Computed values

* Ta3Si5C8 (Pm), In substituting for Si (site 3 of 5), 1 in 10: r²SCAN unit-cell parameter a 5.708 Å, b-axis lattice constant 3.216 Å, c-axis lattice parameter 10.62 Å, average bond length at the dopant site (4 nearest neighbors) 2.202 Å, relative change in mean atomic volume 2.930 %
* Sc3Si5 (P1): HSE06 DOS within ~0.4 eV of EF 0.258 states/eV per atom
* Ir4Ba3Ge16 (Fmmm), Ca at the Ba position (Ca(Ba)) (18-fold site), 1 of 6 replaced: r²SCAN unit-cell parameter a 9.245 Å, b-axis lattice constant 9.248 Å, c-axis lattice parameter 22.35 Å, average bond length at the dopant site (18 nearest neighbors) 3.480 Å, relative change in mean atomic volume -0.731 %
* (110) AgYBaSe3 surface (Cmcm), 4.0 Å slab: r²SCAN calculated Eg 1.47 eV
* NiHfY (P4/nmm), neutral vacancy on the Y sublattice (V(Y)), 24-atom simulation cell, with respect to the elemental phases: r²SCAN formation energy 3.06 eV
* ordered VSnS2.5Se1.5 (Pm), As at the Se position (As(Se)) (site 2 of 3), 1 of 6 replaced: r²SCAN cell spin magnetic moment 4.76 Bohr magnetons, largest local spin magnetic moment μ_spin 1.410 Bohr magnetons
* AlPt2Sc3 (C2/m), Ga at the Al position (Ga(Al)), 1 of 6 replaced: SG4 (remark: doubtful: it includes the strain energy of another functional's geometry) substitution energy -0.30 eV
* Hf2VS6 (P-31m): PET-OMat-S (machine-learned potential) (remark: doubtful: it includes the strain energy of another functional's geometry) E_form -1.28 eV atom⁻¹
* (110) SnTa2O6 surface (C2/m), 10.6 Å slab: r²SCAN ionisation energy 7.33 eV
* PtRh (R-3m): PBEsol cell volume per atom 14.3 Å3/atom
* NbSn3TiS10 (P3m1): LDA DOS within ~0.4 eV of EF 0.237 states/eV per atom
* wurtzite ZnTe (P63mc), Cr substituting for Zn, 1 in 18: LDA cell spin magnetic moment 4.002 Bohr magnetons, largest local spin magnetic moment μ_spin 3.550 Bohr magnetons